Simulation summary

When the reaction N$_2$O* → NO* + N* on Ru(0001) precovered with 1.3 COD per nm² (1.59 nm² cell, cod: 1,5-cyclooctadiene) is calculated with optB88-vdW//rev-vdW-DF2 (remark: not checked against measurements), the surface reaction energy ΔE, each adsorbate in its own cell is -2.18 eV.
When the reaction CH3C* → CH3* + C* on Rh(100) is calculated with r2SCAN+rVV10//rev-vdW-DF2 (remark: not checked against measurements), the surface reaction energy ΔE, each adsorbate in its own cell is -0.01 eV.
When HCOOH* → HCOO* + H* on Ir(111) precovered with 3.9 CO/nm² (surface cell area 1.03 nm²) is calculated with rev-vdW-DF2 (remark: not checked against measurements), the surface reaction energy ΔE, each adsorbate in its own cell is -0.43 eV.
We ran RPBE//rev-vdW-DF2 on H loss from CH$_4$* to give CH$_3$* and H* on the Si-terminated (10-12) facet of NbSi$_2$ already carrying 3.9 Cl adatoms per nm² (surface cell area 1.53 nm²) (remark: not checked against measurements) and found that its surface reaction energy ΔE, each adsorbate in its own cell is -0.01 eV.
When the reaction Ni(CH2CHCH2)* → Ni* + CH2CHCH2* on Ni/Si-terminated NiSi(010) (axes b < a < c) is calculated with rev-vdW-DF2 (remark: this method puts whole depositions too far uphill), the surface reaction energy ΔE, each adsorbate in its own cell is -0.03 eV.
We ran RPBE//rev-vdW-DF2 on HCOOH* → CHOH* + O* on Mo(110) precovered with 2.7 N(CH$_3$)$_2$/nm² (surface cell area 1.12 nm²) (remark: not checked against measurements) and found that its surface reaction energy ΔE, each adsorbate in its own cell is -1.34 eV.
We ran optB88-vdW//rev-vdW-DF2 on Hf(NH)F* → HfF* + NH* on Hf/N-terminated HfN(100) (remark: this method puts whole depositions too far uphill) and found that its surface reaction energy ΔE, each adsorbate in its own cell is 2.30 eV.
When the etch step (*Si)3CH + I(g) → (*Si)3C• + HI(g) (I• taking H) on 4H-SiC(000-1), with one H on each top C atom (0.98 nm² cell) is calculated with rev-vdW-DF2//r2SCAN+rVV10 (remark: not checked against measurements; on the hexagonally stacked one of this polytype's two terraces; without the halogen atom's spin-orbit coupling), the energy of reaction between the separated reactants and the separated products is 0.96 eV.
When the etch step *WF5 + *F → WF6(g) (the W is an adatom, and takes F from the terrace) on W(110) with 3.5×10¹⁴ F/cm² on its terrace (1.13 nm² surface cell) is calculated with r2SCAN+rVV10 (remark: not checked against measurements), the reaction energy to the separated products is 3.90 eV, the energy of reaction forming the adsorbed product, lowest-energy structure found is 1.58 eV and the ΔE$_{des}$ of the volatile product from its most stable adsorbed configuration located is 2.32 eV.
When the reaction Al(CH3CH(CH2)CH3)I2* → AlI2* + CH3CH(CH2)CH3* on Al/Cu-terminated θ-CuAl2(101) is calculated with RPBE//rev-vdW-DF2 (remark: this method puts whole depositions too far uphill), the surface reaction energy ΔE, each adsorbate in its own cell is 0.12 eV.
We ran r2SCAN+rVV10//rev-vdW-DF2 on the reaction SiFCH3* → CH3* + SiF* on Pt(111) (remark: not checked against measurements) and found that its surface reaction energy ΔE, each adsorbate in its own cell is -0.35 eV.
We ran RPBE//r2SCAN+rVV10 on the reaction NH2* + H* → NH* + H2(g) (elimination from an adsorbed fragment; the group's H leaves with the other site's H, and its N atom bonds to that site) at two bonded surface atoms (In-NH2 and N-H) on InN (10-10) surface, otherwise clean (1.61 nm² surface cell) (remark: not checked against measurements; the surface rearranged as it relaxed) and found that its reaction energy to the separated products is 3.25 eV, its pre-desorption reaction energy (to adsorbed products) is 3.30 eV and its desorption energy of the gaseous product is -0.05 eV.
When CH$_2$C(C)C(C)CH$_2$* → CH$_2$C(C)CC* + CH$_2$* on Al/Ru-terminated RuAl(110) is calculated with RPBE//rev-vdW-DF2 (remark: not checked against measurements), the surface reaction energy ΔE, each adsorbate in its own cell is 0.51 eV.
When the reaction Al-O + H2 → Al-H + H-O of one molecule with one Al-O bond in Zr$_2$Al$_2$O$_7$ glass (averaged over 3 representative bonds) is calculated with PBE0-D3(BJ) on r2SCAN+rVV10 geometries (remark: the same calculation in r2SCAN+rVV10 missed its lab check on reaction energies; a learned potential made the glass; the search is unsure in glasses with a metal; many such bonds gave no path; at some sites the attacked bond doesn't fully break), the reaction energy ΔE referenced to the isolated molecule and the bare glass, negative if favorable is 1.15 eV.
When the reaction Ca-O + HF → Ca-F + H-O of one molecule with one Ca-O bond in CaMgSi$_2$O$_6$ glass (at one typical 2.26 Å bond of the attacked CaO6 unit, leaving-group O attached to 1 Si and 3 Ca, its other bonds at 90°, 117° and 127° to this one) is calculated with PBE0-D3(BJ) on r2SCAN+rVV10 geometries (remark: the same calculation in r2SCAN+rVV10 missed its lab check on reaction energies; a learned potential made the glass; other bonds change too; the search is unsure in glasses with a metal; the molecule falls apart with no barrier; the attacked bond doesn't fully break; includes a lasting rearrangement of the glass), the reaction energy ΔE referenced to the isolated molecule and the bare glass, negative if favorable is 0.16 eV.
When the etch step (*Si)2(*SiF)SiF + F(g) → (*Si)2SiF2 + *SiF• (F• breaking the Si-Si dimer bond) on dimer-reconstructed Si(100)-(2×1) surface with each dimer atom capped by one F (1.18 nm² surface cell) is calculated with RPBE//r2SCAN+rVV10 (remark: not checked against measurements), the ΔE$_{rxn}$ (separated reactants → product) is -3.57 eV.
We ran rev-vdW-DF2 on the reaction Co(tmeda)Cl2* → Co(CH3N(CH2)CH2CH2N(CH3)CH3)Cl2* + H* on Co/Si-terminated CoSi2(110) (tmeda: tetramethylethylenediamine) (remark: this method puts whole depositions too far uphill) and found that its surface reaction energy ΔE, each adsorbate in its own cell is -0.49 eV.
When COOH* → CO$_2$* + H* on Al/Cu-terminated η2-CuAl(001) (axes b < c < a) is calculated with optB88-vdW//rev-vdW-DF2 (remark: not checked against measurements), the surface reaction energy ΔE, each adsorbate in its own cell is -0.66 eV.
When the reaction Si-O + CH3OH → Si-OCH3 + H-O of one molecule with one Si-O bond in La$_2$Si$_2$O$_7$ glass (one typical bond, r = 1.66 Å, θ(Si–O–Si) = 118°, nearest neighbors of attacked Si: 4 O, of leaving O: 2 Si) is calculated with r2SCAN+rVV10 (remark: this method missed its lab check on reaction energies; a learned potential made the glass; other bonds change too; the search is unsure in glasses with a metal), the reaction energy ΔE referenced to the isolated molecule and the bare glass, negative if favorable is 0.98 eV.
When the etch step (*Ge)(*GeH)GeCl2 → the surface without it + GeCl2(g) (GeCl2 leaving; once the site has reacted with 1 HCl) on Ge(110) surface with each topmost Ge atom bonded to one H atom (1.36 nm² surface cell) is calculated with HSE06-D3(BJ)//r2SCAN+rVV10 with a ωB97M-V cluster correction (remark: r2SCAN+rVV10 missed its lab check on desorption), the reaction energy to separated products is 0.91 eV and the desorption energy of the gas-phase product is 0.55 eV.
When Al(CH$_3$CH(CH$_2$)CH$_3$)(CH$_3$O)(ads) → Al(CH$_3$O)(ads) + CH$_3$CH(CH$_2$)CH$_3$(ads) on D0₂₃ ZrAl$_3$(110) (Al-terminated) is calculated with optB88-vdW//rev-vdW-DF2 (remark: this method puts whole depositions too far uphill), the surface reaction energy ΔE, each adsorbate in its own cell is 0.76 eV.
When the dissociation of Si$_2$H$_6$* into SiH$_3$SiH$_2$* and H* on the Si-terminated (112) surface of tetragonal WSi$_2$ precovered with 14.5 Si/nm² (surface cell area 1.24 nm²) is calculated with RPBE//rev-vdW-DF2 (remark: not checked against measurements; the surface itself rearranges; the layer rearranges into a lower form than its reference; an adsorbed state may be short-lived; the search may have missed a lower arrangement of the layer), the surface reaction energy ΔE, each adsorbate in its own cell is -1.06 eV.
When the etch step (*Ge)SiH3 + *Ge-H → *Ge + *Ge + SiH4(g) (SiH4 leaving, with a neighbour's H; once the site has reacted with 2 H2) on Si$_{0.5}$Ge$_{0.5}$(100)-(2×1):H (one H per dimer atom) (scission of the 2.39 Å bond at the Si with starting bonds Si-H 1.48, 1.48, 1.49 Å and Si-Ge 2.39 Å, in-plane cell area 1.22 nm²) is calculated with r2SCAN+rVV10 (remark: not checked against measurements; may include the relief of strain in an etched pit; one random arrangement of the alloy), the reaction energy to the pre-desorption adsorbed state is 0.84 eV.
When the reaction Ni(CH2CHCH2)(Cp)* → Ni(Cp)* + CH2CHCH2* on Al-terminated NiAl(100) is calculated with optB88-vdW//rev-vdW-DF2 (remark: this method puts whole depositions too far uphill), the surface reaction energy ΔE, each adsorbate in its own cell is -1.28 eV.